Cd2ZnSe2S in No. 36, neutral missing Se atom (V_Se), Se-rich limit
functional: r2SCAN+rVV10
energy of formation: 2.91 eV

ScAsS in No. 62, (001) face, terminated by Sc over S, from the bulk band edges
functional: hybrid DFT (HSE06)
ionisation energy: 6.16 eV

La3AgSiS7 in No. 173, missing Si atom (V_Si)
functional: r2SCAN with HSE06 band edges
remark: further charges may be stable
double donor level (2+/+) above E_v: 1.17 eV
double donor level (2+/+) below E_c: 1.63 eV
donor level (+/0) above E_v: 1.18 eV
donor level (+/0) below E_c: 1.62 eV
transition level (0/2-) above E_v: 1.47 eV
transition level (0/2-) below E_c: 1.33 eV

Fe2GeO5 in No. 2, (010) face, terminated by Fe2O4 over FeGe2O4
functional: r2SCAN+U
outward relaxation of surface O atoms relative to the slab center: 0.00 Å

Sr2(CN2)Cl2 in C2/m, interstitial Cl
functional: r2SCAN with HSE06 band edges
remark: further charges may be stable
emission FWHM at room temperature for electron capture in charge state 0: 0.58 eV

CaAg2IrF8 in P2/m, (10-1) surface, ending in 2 F over F
functional: DFT (r2SCAN)
vacuum work function: 6.56 eV

rutile tin dioxide in No. 136, tin–oxygen divacancy (V_Sn–V_O)
functional: hybrid DFT (HSE06)
remark: v_O–v_Sn(+2) can rearrange into a lower defect; the host may rearrange around v_O–v_Sn(+2); a lower state of v_O–v_Sn(+2) may be missing; v_O–v_Sn can rearrange into a lower defect
net magnetic moment of the defect with charge +2: 2 μ_B

chalcopyrite GaAlAs2 in No. 122, Ga-on-Al antisite defect (Ga_Al), defect formation energy minimized over growth conditions
functional: r2SCAN with HSE06 band edges
formation energy with the Fermi level at midgap: -0.01 eV